r²SCAN+rVV10 predicts that cinnabar-type HgSe (10$\bar{1}$0) (Se-terminated, with Hg beneath, from the bulk band edges) has an IP of 5.7 eV. Experimentally, HgSe (F-43m) has an ionisation energy of 5.8 eV (photoelectric threshold).

DFT-HSE06 gives phase II CsNO$_{3}$ (11$\bar{2}$0) (O-terminated, with half a plane of O, Cs$_{2}$N$_{2}$O$_{2}$ (out of Cs$_{3}$N$_{3}$O$_{2}$), 2 O (out of 3 O) and O beneath, from the bulk band edges) an IP of 7.2 eV.

DFT-HSE06 predicts that BaNiF$_{6}$ (01$\bar{1}$2) (No. 166) (F-terminated, with 2 F beneath, from the bulk band edges) has an IP of 10.5 eV.

DFT-r2SCAN predicts that Li$_{2}$MgBr$_{4}$ (201) (No. 65) (Li$_{2}$MgBr$_{4}$-terminated, with Li$_{2}$MgBr$_{4}$ beneath, from the bulk band edges) has an IP of 7.2 eV.

DFT-HSE06 gives Ag$_{3}$VSe$_{2}$S$_{2}$ (201) (No. 35) (terminated by 3 Ag, with Se beneath, from the bulk band edges) an IP of 6.5 eV.

DFT-HSE06 gives Tm$_{6}$ReO$_{12}$ (14$\bar{5}$0) (No. 148) (terminated by Tm$_{2}$O$_{2}$ (out of Tm$_{6}$ReO$_{8}$), with 2 O, Tm$_{4}$ReO$_{6}$ (out of Tm$_{6}$ReO$_{8}$) and 2 O beneath, from the bulk band edges) (remark: 4f levels left out) an IP of 3.2 eV.

DFT-HSE06 gives Ca$_{5}$AgO$_{6}$ (111) (No. 12) (Ca$_{2}$O$_{2}$-terminated, with CaAgO$_{2}$ beneath, from the bulk band edges) an IP of 4.3 eV.

DFT-HSE06 gives Ba$_{2}$PdO$_{3}$ (110) (No. 71) (Ba$_{2}$PdO$_{2}$-terminated, with O beneath, from the bulk band edges) an IP of 3.2 eV.